When α-Fe$_2$O$_3$ is calculated with PBEsol, the shear modulus is 75 GPa and the E is 198 GPa. When it is measured, the shear modulus is 91 GPa (hematite, 298 K, isotropic average) and the Young's modulus is 200 GPa (hematite, approximate). We ran r2SCAN on the Mg-Zr-Al compound MgZr$_{12}$Al$_3$ in Im$\bar{3}$m and found that its shear modulus is 56 GPa and its E is 140 GPa. When sodium tantalum niobium carbide (NaTa$_7$Nb$_2$C$_9$) in P4/mmm is calculated with r2SCAN, the shear modulus is 128 GPa and the E is 319 GPa. When MgMnCr5Te8 in C2/m is calculated with r2SCAN, the shear modulus is 26 GPa and the E is 68 GPa. When Ta$_{12}$TlGe$_3$C$_6$Se$_6$ in P$\bar{6}$2m is calculated with r2SCAN, the shear modulus is 32 GPa and the E is 85 GPa. We ran r2SCAN+U+rVV10 on CsNi$_2$SiO$_3$(AsO$_4$) in R$\bar{3}$ and found that its shear modulus is 44 GPa and its E is 111 GPa. We ran PBEsol on tantalum rhodium telluride (Ta$_6$RhTe) in Cmcm and found that its shear modulus is 39 GPa and its E is 109 GPa. We ran r2SCAN on the Sc-Ni-Au-Pb compound Sc$_4$NiAu$_3$Pb$_4$ in P6$_3$mc and found that its shear modulus is 33 GPa and its E is 87 GPa.